- 4H-SiC (space group P63mc), interstitial P, 4H polytype, charge +3, no free-carrier scattering, 1e20 defects/cm³, 300 K, relaxation-time approximation: r2SCAN + T-matrix and Boltzmann transport (remark: this method missed its lab check on dopants that give free carriers; the defect's scattering is probably a little low) frequency below which phonons contribute 50% of κ$_L$ 3.4 THz, Λ$_{ph}$ at 50% cumulative κ$_{ph}$ 1300 nm
- ZnInGaO4 (space group R3m), As on Zn's site, ordered model, charge +1, no free-carrier scattering, 1e20 defects/cm³, 300 K, relaxation-time approximation: HSE06 (partly with r2SCAN force constants) + T-matrix and Boltzmann transport (remark: the same calculation in r2SCAN missed its lab check on dopants that give free carriers; the defect's scattering is probably a little low; the real, disordered material conducts heat much less well) frequency below which phonons contribute 50% of κ$_L$ 1.3 THz, Λ$_{ph}$ at 50% cumulative κ$_{ph}$ 230 nm
- zincblende indium(III) phosphide (space group F$\bar{4}$3m, #216), B dopant on a P site, defects of charge -2 at 1×10²⁰ cm⁻³, 300 K, single-mode relaxation time approximation, no scattering by free electrons or holes: HSE06 (partly with r2SCAN force constants) + T-matrix and Boltzmann transport (remark: the same calculation in r2SCAN missed its lab check on dopants that give free carriers; the defect's scattering is probably a little low) frequency below which phonons contribute 50% of κ$_L$ 1.4 THz, Λ$_{ph}$ at 50% cumulative κ$_{ph}$ 770 nm
- cubic boron arsenide, Cu dopant on a B site, defects of charge -2 at 1×10²⁰ cm⁻³, 300 K, single-mode relaxation time approximation, no scattering by free electrons or holes: r2SCAN + T-matrix and Boltzmann transport (remark: this method missed its lab check on dopants that give free carriers) frequency below which phonons contribute 50% of κ$_L$ 3.1 THz, Λ$_{ph}$ at 50% cumulative κ$_{ph}$ 200 nm
- cubic MgO (magnesia) (space group Fm$\bar{3}$m, #225), H dopant on an O site, defects of charge +1 at 1×10²⁰ cm⁻³, 300 K, single-mode relaxation time approximation, no scattering by free electrons or holes: PBEsol (partly with r2SCAN force constants) + T-matrix and Boltzmann transport (remark: the same calculation in r2SCAN missed its lab check on dopants that give free carriers; the defect's scattering is probably a little low) frequency below which phonons contribute 50% of κ$_L$ 6.1 THz, Λ$_{ph}$ at 50% cumulative κ$_{ph}$ 36 nm
- wurtzite aluminum nitride (space group P6$_3$mc, #186), P dopant on an Al site, charge state -2, off-center P, free-carrier scattering neglected, defect concentration 1×10²⁰ cm⁻³, 300 K, RTA: r2SCAN + T-matrix and Boltzmann transport (remark: this method missed its lab check on dopants that give free carriers; the defect's scattering is probably a little low) frequency below which phonons contribute 50% of κ$_L$ 4.5 THz, Λ$_{ph}$ at 50% cumulative κ$_{ph}$ 84 nm
- β-gallia, Nb dopant on a Ga site, octahedrally coordinated Ga site, charge state +2, 1×10²⁰ defects per cm³, relaxation time approximation at 300 K, excluding scattering by free carriers: PBEsol (partly with r2SCAN force constants) + T-matrix and Boltzmann transport (remark: the same calculation in r2SCAN missed its lab check on dopants that give free carriers; the defect's scattering is probably a little low) frequency below which phonons contribute 50% of κ$_L$ 2.0 THz, Λ$_{ph}$ at 50% cumulative κ$_{ph}$ 74 nm
- β-silicon nitride, Fe interstitial, defect charge +1, spin moment 3 μ$_B$, concentration 1·10²⁰ cm⁻³, RTA solution at T = 300 K, neglecting scattering by free electrons and holes: PBEsol (partly with r2SCAN force constants) + T-matrix and Boltzmann transport (remark: the same calculation in r2SCAN missed its lab check on dopants that give free carriers; the defect's scattering is probably a little low; leaves out scattering by the defect's spin or reorientation; this method makes the pure crystal's conductivity far too high) frequency below which phonons contribute 50% of κ$_L$ 5.5 THz, Λ$_{ph}$ at 50% cumulative κ$_{ph}$ 120 nm
- C (space group Fd-3m), O on C's site, charge -2, no free-carrier scattering, 1e20 defects/cm³, 300 K, relaxation-time approximation: HSE06 (partly with r2SCAN force constants) + T-matrix and Boltzmann transport (remark: the same calculation in r2SCAN missed its lab check on dopants that give free carriers; from a small supercell, whose images affect the defect strongly) frequency below which phonons contribute 50% of κ$_L$ 5.0 THz, Λ$_{ph}$ at 50% cumulative κ$_{ph}$ 2600 nm
- diamond-cubic Ge (space group Fd-3m), interstitial H, charge +1, no free-carrier scattering, 1e20 defects/cm³, 300 K, relaxation-time approximation: r2SCAN + T-matrix and Boltzmann transport (remark: this method missed its lab check on dopants that give free carriers; rough, as an atom is too loosely held to be harmonic) frequency below which phonons contribute 50% of κ$_L$ 1.4 THz, Λ$_{ph}$ at 50% cumulative κ$_{ph}$ 470 nm
- BN (space group F-43m), O on N's site, charge +1, no free-carrier scattering, 1e20 defects/cm³, 300 K, relaxation-time approximation: HSE06 (partly with r2SCAN force constants) + T-matrix and Boltzmann transport (remark: the same calculation in r2SCAN missed its lab check on dopants that give free carriers; the defect's scattering is probably a little low) frequency below which phonons contribute 50% of κ$_L$ 9.1 THz, Λ$_{ph}$ at 50% cumulative κ$_{ph}$ 420 nm
- zinc-blende GeSi (space group F-43m), Al on Ge's site, ordered model, charge -1, no free-carrier scattering, 1e20 defects/cm³, 300 K, relaxation-time approximation: PBEsol (partly with r2SCAN force constants) + T-matrix and Boltzmann transport (remark: the same calculation in r2SCAN missed its lab check on dopants that give free carriers; the real, disordered material conducts heat much less well) frequency below which phonons contribute 50% of κ$_L$ 1.7 THz, Λ$_{ph}$ at 50% cumulative κ$_{ph}$ 840 nm
- cubic gallium(III) phosphide, Si interstitial, defects of charge +2 at 1×10²⁰ cm⁻³, 300 K, single-mode relaxation time approximation, no scattering by free electrons or holes: PBEsol (partly with r2SCAN force constants) + T-matrix and Boltzmann transport (remark: the same calculation in r2SCAN missed its lab check on dopants that give free carriers; the defect's scattering is probably a little low; from a small supercell, whose images affect the defect strongly) frequency below which phonons contribute 50% of κ$_L$ 1.6 THz, Λ$_{ph}$ at 50% cumulative κ$_{ph}$ 740 nm
- wurtzite GaN (space group P63mc), interstitial Ni, charge +2, 2 unpaired electrons, no free-carrier scattering, 1e20 defects/cm³, 300 K, relaxation-time approximation: PBEsol (partly with r2SCAN force constants) + T-matrix and Boltzmann transport (remark: the same calculation in r2SCAN missed its lab check on dopants that give free carriers; the defect's scattering is probably a little low; leaves out scattering by the defect's spin or reorientation) frequency below which phonons contribute 50% of κ$_L$ 1.9 THz, Λ$_{ph}$ at 50% cumulative κ$_{ph}$ 970 nm
- wurtzite beryllia, Li dopant on a Be site, defects of charge -1 at 1×10²⁰ cm⁻³, 300 K, single-mode relaxation time approximation, no scattering by free electrons or holes: r2SCAN + T-matrix and Boltzmann transport (remark: this method missed its lab check on dopants that give free carriers; the defect's scattering is probably a little low) frequency below which phonons contribute 50% of κ$_L$ 8.7 THz, Λ$_{ph}$ at 50% cumulative κ$_{ph}$ 60 nm
- zincblende gallium(III) arsenide (space group F$\bar{4}$3m, #216), relaxation time approximation (RTA), T = 300 K: HSE06 (partly with r2SCAN force constants) + Boltzmann transport (3- and 4-phonon and isotope scattering) frequency below which phonons contribute 10% of κ$_L$ 0.56 THz, frequency below which phonons contribute 50% of κ$_L$ 1.8 THz, frequency below which phonons contribute 90% of κ$_L$ 4.0 THz